Calculated properties

Within DFT-r2SCAN, Co₂₀CsGe₆ (space group P3̄m1) is found to have a formation energy of 0.1 eV/atom.
TiPaLaN₃ (space group Imm2) was studied in DFT-r2SCAN, where its density equals 8.69 g/cm³, its energy above competing phases equals 183 meV/atom, its cohesive energy equals 6.53 eV/atom and its states at Fermi level equals 0.54 per eV per atom.
RbHf2Ti2N5 (space group R-3m) was studied in DFT-r2SCAN, where its density equals 8.19 g/cm³, its energy above competing phases equals 75 meV/atom, its cohesive energy equals 6.31 eV/atom and its states at Fermi level equals 0.19 per eV per atom.
TiBa₄Te₂O₁₂ (space group R3̄m) was studied in DFT-HSE06, where its computed band gap equals 4.2 eV.
A dilute Li solute in Ta2N (space group P-31m) was studied in DFT-r2SCAN, where its heat of solution of Li on Ta's site equals 0.55 eV, its heat of solution of Li on Ta's site at saturation equals 0.77 eV, its change of volume by one atom of Li on Ta's site equals -2.5 Å³ and its binding energy of Li on Ta's site with a vacancy equals -0.04 eV.
Within r²SCAN+U+rVV10, Fe(HSO4)(SO4) (space group P1) is found to have a density of 2.86 g/cm³.
FeSb₈B₇F₆₄ (space group Cm) was studied in r²SCAN+rVV10, where its bulk modulus equals 16 GPa.
Within DD-RSH-CAM, Al2S3 (space group C2/m) is found to have a computed band gap by DD-RSH-CAM of 3.13 eV. When Al2S3 (P61) is measured, the band gap is 4.1 eV.
Ni₅Sb₄O₁₅ (space group P2₁) was studied in DFT-HSE06, where its volume equals 12 Å³/atom.
Within DFT-PBEsol, o-Ni₄B₃ is found to have a bulk modulus of 283 GPa.
Within DFT-r2SCAN, Os₄Zr₅ (space group I4̄3m) is found to have a bulk modulus of 191 GPa.
Cd7S6Cl2 (space group P-4m2) was studied in DFT-HSE06, where its computed band gap equals 2.4 eV.
Within r²SCAN+rVV10, Zn2P2S6 (space group C2/c) is found to have a volume of 22 Å³/atom.
Cr₂PdO₆ (space group Cmmm) was studied in r²SCAN+U, where its formation energy equals -1.5 eV/atom.
Within DFT-r2SCAN, Sc₆CO₆ (space group R3̄m) is found to have a density of 4.22 g/cm³, an energy above competing phases of 134 meV/atom, a cohesive energy of 6.78 eV/atom and a states at Fermi level of 0.31 per eV per atom.
Within DFT-r2SCAN, IrTaGe (space group Pnma) is found to have a density of 15.98 g/cm³, a cohesive energy of 6.82 eV/atom and a states at Fermi level of 0.18 per eV per atom.